DFT results

| crystal | space group | case | functional | remark | result |
|---|---|---|---|---|---|
| amorphous InGaZnO4 | - | Zn atom (with a share of the trapped electrons; neighbours O at 2.02, 2.04 and 2.08 Å; nearest metal In at 2.63 Å; 2.39 Å from the defect) at interstitial H (charge -1; as a hydroxyl; nearest metals Ga at 2.2 Å, Zn at 2.4 Å, Ga at 2.4 Å, In at 2.9 Å and Ga at 3.0 Å) | HSE06 ΔSCF on r2SCAN geometries | not checked against measurements; a learned potential made the glass; metals trap two of the electrons, and in HSE06 such forms are almost never as stable as charge +1; includes a lasting rearrangement of the glass; without the cell's charged background, about 0.2 eV higher per unit of positive charge | XPS chemical shift ΔE_b of the Zn 2p level relative to its mean in the defect-free film 0.21 eV |
| IrH(PF3)3* ⟶ Ir(PF3)3* + H* at the Si-terminated (011) facet of IrSi (lattice constants b < a < c) | - | - | rev-vdW-DF2 | this method missed its lab check | energy barrier for the surface reaction from the adsorbed initial state 0.01 eV |
| sphalerite-type AlN with Mg and Zr occupying 4.17% and 4.17% of the cation sublattice, respectively | - | stress-free, Al44Mg2Zr2N48 SQS supercell, one configuration | HSE06 on r2SCAN+rVV10 geometries | not checked against measurements | energy relative to the wurtzite phase 71.2 meV per formula unit |
| second transition state in the aqueous cleavage of the In-O bond of In(OH)2(H2O)-OGa(OH)2(H2O) (a cluster model of an oxide of In, Ga, Zn or Sn, such as IGZO or ITO) by F⁻ | - | 3 further explicit waters, etchant at 1 mol/L, a path on which the metal first binds the new group; at this point: In-O breaks | B3LYP-D4/C-PCM | - | In–O(leaving group) distance 2.866 Å; imaginary-mode frequency ν_i (magnitude) 131 cm-1 |
| Si at the Σ9 (221)[1-10] symmetric tilt grain boundary in fcc Rh | - | substitutional at Rh site, 1.15 solute atoms/nm² | r2SCAN + Landauer transport | this method missed its lab check on pure metals' clean boundaries; may not be converged | Δγ_GB (specific resistance change from the clean GB) 0.035 fΩ m²; RA product 0.439 fΩ m²; mean electron reflection probability 49.8 %; ballistic Landauer conductance per unit area 1.134 ×10¹⁵ S/m² |
| 4H-SiC | P63mc, #186 | Mn_i defect, at the lowest point of the migration energy curve | DFT-PBEsol | the supercell may bias an open shell's anisotropy; not checked against measurements | lowest principal value of the force dipole tensor at defect charge q = +2, Fermi level at the top of the valence band (positive when it dilates the crystal) 9.8 eV; middle eigenvalue of the elastic dipole tensor, charge state +2, E_F at the valence band maximum (positive for lattice expansion) 18.9 eV; highest principal component of the elastic dipole tensor, P_max (charge state +2, Fermi level at the valence band maximum, positive for expansion of the host) 18.9 eV |
| gas-phase formation of HfHCl3 and SiH3SiH2Cl from HfCl4 and Si2H6 via ligand exchange | - | - | PW6B95-D3(BJ)//ωB97X-D3(BJ) | not checked against measurements | ΔH_rxn at 298 K 114.4 kJ mol⁻¹ |
| a free-standing (100) film of 3 cation layers cut from polar orthorhombic (Pmn21) HfO2 | - | indexed on a 3.4 × 5.1 × 3.8 Å cell, bare | one-shot HSE06 on r2SCAN+rVV10 orbitals and geometries | not checked against measurements; it may have no barrier to the lower form; only metastable | surface formation energy (mean of both faces) 2.00 J/m²; energy with respect to the bulk monoclinic (P21/c) phase 1752.5 meV per cation |
| H-covered Si(100) at 13.5 H atoms/nm², starting from the clean p(2×2) buckled-dimer surface | - | reaction H(g) → H(surface), surface unit cell of 1.18 nm² | rev-vdW-DF2//r2SCAN+rVV10 | r2SCAN+rVV10 missed its lab check on metals; a rebuilt layer, which a real surface needn't reach | average ΔE of reaction over the coverage range from zero to the present coverage -2.91 eV |
| amorphous TiO2 surface bearing 4.1 OH groups per nm² | - | H2O adsorbed on a full inhibitor layer of 3-hexyne (bound by hexyne + H* → C6H11*; 2.7 per nm²), 1.46 nm² surface unit cell | transition-state theory on ωB97M-V//r2SCAN+rVV10 | r2SCAN+rVV10 missed its lab check on layers' densities and losses; one patch of a glass that a learned potential made | Arrhenius activation energy of molecular desorption at 250 °C 0.73 eV; decadic logarithm of the molecular desorption rate constant in s⁻¹ at 150 °C 7.5; decadic logarithm of the molecular desorption rate constant in s⁻¹ at 250 °C 9.2; decadic logarithm of the molecular desorption rate constant in s⁻¹ at 350 °C 10.3; decadic logarithm of the molecular desorption rate constant in s⁻¹ at 450 °C 11.1 |
| decomposition of adsorbed Mo((CH3)3CNH)(NH) to adsorbed Mo(NH) and (CH3)3CNH on the (001) surface of β-Mo2N terminated by molybdenum and nitrogen | - | - | harmonic transition-state theory on r2SCAN+rVV10//rev-vdW-DF2 | the same calculation in rev-vdW-DF2 missed its lab check on barriers; no saddle was found on the path | 200 °C forward rate constant, log10(k/s⁻¹) 0.9; 300 °C forward rate constant, log10(k/s⁻¹) 3.2; 400 °C forward rate constant, log10(k/s⁻¹) 4.9 |
| bilayer of H-MoSTe (S-Mo-Te from the bottom) on WSe2 in AbA BcB stacking | - | stacking sequence read from the bottom up, capital letters denote anions, lattice-matched by strain | rev-vdW-DF2 in Quantum ESPRESSO on VASP's geometries | not checked against measurements; a Janus layer's step is sensitive to this code's pseudopotentials | potential step ΔV (upper minus lower vacuum) 1231.7 mV |
| amorphous Al2O3 with 7.2 OH per nm² | - | reaction [C4H7O2]* + MoO2Cl2 → Cl* + [C4H7O2]MoO2Cl* at a full inhibitor layer of butanoic acid (bound by nPrCOOH + OH* → C4H7O2* + H2O; 4.5 per nm²), 1.11 nm² cell, gas at 10 Pa | transition-state theory on r2SCAN+rVV10 | not checked against measurements; an unconfirmed saddle; in the adsorbed product the ligand only bridges to the surface; one patch of a glass that a learned potential made; the product can fall back, so it assumes a further step that takes 1 s; the slab has a lower form; with estimated vibrations | log10 of the net rate per site in s⁻¹ at 250 °C, ignoring competing reactions -18.2; log10 of the net rate per site in s⁻¹ at 400 °C, ignoring competing reactions -17.1; log10 of the net rate per site in s⁻¹ at 550 °C, ignoring competing reactions -16.4 |
| gas-phase reaction Hf(tBu)Cl3 → HfHCl3 + Me2C=CH2 | - | - | ωB97M-V//PBE0-D3(BJ) | not checked against measurements | enthalpy of reaction at 298 K 111.3 kJ mol⁻¹; reaction free energy at 298 K and 1 bar 61 kJ mol⁻¹; reaction free energy at 500 K and 1 bar 24 kJ mol⁻¹; reaction free energy at 700 K and 1 bar -12 kJ mol⁻¹ |
| amorphous oxide with a metal composition of In:Ga:Zn = 10:1:1 | - | O atom (bonded to 3 In and 1 Ga at 1.99 to 2.46 Å), melt-quench model no. 3, without defects | LAK on r2SCAN geometries | such values missed their lab check; a learned potential made the glass | ¹⁷O quadrupolar coupling constant C_Q 1.10 MHz |
| HfO2 (polar orthorhombic, Pca2_1) co-doped with Gd on 12.5% and Si on 6.25% of cation sites, with charge-compensating vacancies on 3.12% of the O sublattice | - | no applied stress, random alloy modelled by one Hf26Gd4Si2O62 SQS, single-domain, axis convention: 1 the longest axis, 3 parallel to P on the fluorite-referenced branch | r2SCAN+rVV10 | not checked against measurements; the polar phase is strongly distorted; functionals disagree widely | piezoelectric charge constant d33 -16.7 pm/V; d33,f with in-plane substrate clamping, along c -18.56 pm/V |
| electron-induced dipolar dissociation of gaseous BHI into H⁻ and BI⁺ | - | - | B2GP-PLYP-D3(BJ)//ωB97X-D3(BJ) | not checked against measurements | thermochemical threshold at 0 K 11.51 eV |
| LaPdSb2 | P4/nmm, #129 | r²SCAN geometry | r2SCAN + Boltzmann transport with a constant relaxation time | this method missed its lab check on Hall coefficients for a constant mean free path; without dispersion, so weakly bound layers or chains may lie too far apart; the mean Hall coefficient's sign depends on the scattering that is assumed; so anisotropic that a polycrystal's value can lie far from the mean | ordinary Hall coefficient for B ∥ a and ω_cτ ≪ 1 at 295 K (R_H < 0 for electrons) -2.33 ×10⁻¹⁰ m³/C; ordinary Hall coefficient R_0 in the low-field limit (T = 295 K, H ∥ c, negative for electrons) -0.503 ×10⁻¹⁰ m³/C; orientation-averaged normal Hall coefficient at 295 K (low field, negative for n-type conduction) -1.72 ×10⁻¹⁰ m³/C |
| a-Si2N2O | - | one H2 molecule, static structure, most stable location in one simulation box, center-to-nearest-atom distance in undisturbed glass: 2.7 Å, shortest contact: H···N 2.36 Å | r2SCAN+rVV10 | a learned potential made the glass | harmonic vibrational frequency of the guest's highest mode with the glass atoms frozen 4330 cm-1; harmonic vibrational frequency of the guest's 2nd highest mode with the glass atoms frozen 460 cm-1; 3rd highest guest harmonic frequency in the frozen-host approximation 380 cm-1; 4th highest harmonic vibrational wavenumber of the guest in the rigid glass 330 cm-1; 5th highest harmonic vibrational wavenumber of the guest in the rigid glass 310 cm-1; 6th highest harmonic vibrational wavenumber of the guest in the rigid glass 160 cm-1 |
| three-coordinated Si defect (2 × N, 1 × O neighbors) near the interface of Si(001) with Si4O5N2 | - | 4.1 Å into the amorphous Si4O5N2 from interface 1, total charge 0, reaction: Si-H + HF → Si-F + H2 | RPBE | one path at one site in one model; an end point may not be fully relaxed; more than one step, with one saddle converged; not checked against measurements | forward reaction barrier 1.04 eV |
| H interstitial in amorphous In-Ga-Zn-O (In:Ga:Zn = 3:2:1) | - | 174-atom supercell, sample 8, E_F at the CBM, referenced to ½H2 | DD-PBE0 | a learned potential made the glass; the activation energy is too high, to judge by measurements | sum of the lowest formation energy and the long-range migration barrier, charge +1 0.51 eV |
| beta-Si3N4 | - | Si_i defect, charge +1, S6 symmetry, atom: the defect's Si, with 6 N and 6 Si as neighbours | RPBE at r2SCAN's lattice | - | highest single-atom vibrational wavenumber with all other atoms frozen 220 cm-1 |
| reaction MoH2Cp2* + H* → MoHCp2* + H2* on Mo(111) | - | - | rev-vdW-DF2 | this method puts whole depositions too far uphill | energy of reaction with all species adsorbed separately -0.59 eV |
| crystalline Ga2O3 | C2/m | etch reaction 1/2 Ga2O3(s) + 3 HCl(g) + NH3(g) → GaCl3(NH3)(g) + 1.5 H2O(g) | rev-vdW-DF2//r2SCAN+rVV10 | only r2SCAN+rVV10 has a lab check's verdict | overall reaction energy per removed atom -1.47 eV |
| reaction Ir(CH3CH(CH2)CH3)(CO)3* → Ir(CH3C(CH2)CH3)(CO)3* + H* on Al/Ir-terminated IrAl(110) | - | - | harmonic transition-state theory on r2SCAN+rVV10//rev-vdW-DF2 | the same calculation in rev-vdW-DF2 missed its lab check on barriers; further bonds break past the saddle | 200 °C forward rate constant, log10(k/s⁻¹) 6.7; 300 °C forward rate constant, log10(k/s⁻¹) 7.8; 400 °C forward rate constant, log10(k/s⁻¹) 8.7; log10 k_b (s⁻¹ per site, unit coverages) at 300 °C 4.5 |
| water-solvated [Zn(C2H4NO2)(OH)(H2O)3] complex | - | octahedral, singlet, ligand bound by 1 amine N and 1 carboxyl O; ligand, in any protonation state: glycinate | B3LYP-D4/C-PCM with no outer waters | - | O-H bond distance (most positive H) 0.971 Å; zero-point energy correction 401.5 kJ mol⁻¹; number of atoms coordinated to Zn 6 |
| breakup of the gaseous Ni(N2)⁺ ion into a singly charged nickel cation and neutral N2 | - | - | ωB97M-V//ωB97X-D3(BJ) | not checked against measurements; unsure, as CCSD(T) disagrees | E_diss at 0 K 1.11 eV |
| an isolated pair of neutral B and Na atoms | - | lowest electronic state found, head-on collision, by centre-of-mass energy | scalar-relativistic MP2 | not checked against measurements | closest-approach distance at 1 eV 1.747 Å; closest-approach distance at 3 eV 1.521 Å; closest-approach distance at 10 eV 1.165 Å; closest-approach distance at 30 eV 0.852 Å; closest-approach distance at 100 eV 0.603 Å; closest-approach distance at 300 eV 0.4164 Å |
| a regular O atom near the interface of amorphous SiO2 on β-Ga2O3(-201) | - | 3.1 Å into the amorphous SiO2 from interface 2, total charge +1, reaction: O-H → H on another O, sought towards the channel's middle | HISS + transition-state theory with a kT/h prefactor | one path at one site in one model; not checked against measurements | order of magnitude, log10(k/s⁻¹), of the forward rate with zero-point vibrational energy correction at 125 °C 9.1; order of magnitude, log10(k/s⁻¹), of the forward rate with zero-point vibrational energy correction at 400 °C 10.9; zero-point-corrected log10 of the reverse reaction rate in s⁻¹ at 125 °C 0.5; zero-point-corrected log10 of the reverse reaction rate in s⁻¹ at 400 °C 5.8 |
| amorphous In-Ga oxide (In:Ga = 1:5) | - | O atom (bonded to 3 Ga; 3.17 Å from the defect) at an O vacancy holding one H (charge -1; as H on metal; the missing O was bonded to 3 Ga; nearest metals Ga at 1.6 Å, In at 1.8 Å, Ga at 2.1 Å, Ga at 3.1 Å and Ga at 3.4 Å) | LAK on r2SCAN geometries | such values missed their lab check; a learned potential made the glass; metals trap two of the electrons, and in HSE06 such forms are almost never as stable as charge +1 | ¹⁷O quadrupolar coupling constant C_Q 5.79 MHz |
| clean Cu(111) | - | ordered monolayer of the phosphonic acid C11H26NO3P (R-PO(OH)2 → RPO3H* + ½ H2, R = 11-aminoundecyl) | rev-vdW-DF2 | this kind of calculation missed its lab check | energetically most favorable coverage on a per-molecule basis (out of 3.64, 4.55 and 5.21) 4.55 molecules/nm² |
| amorphous HfF4 | - | reaction Hf(hfac)* + F* + Hhfac(g) → Hf(hfac)2* + HF(g) at a top Hf atom (originally bonded to 6 F), 1.39 nm² cell | r2SCAN+rVV10 | not checked against measurements; a state may be metastable; one site of one small amorphous model | ΔE_rxn for the ligand-uptake step -0.33 eV |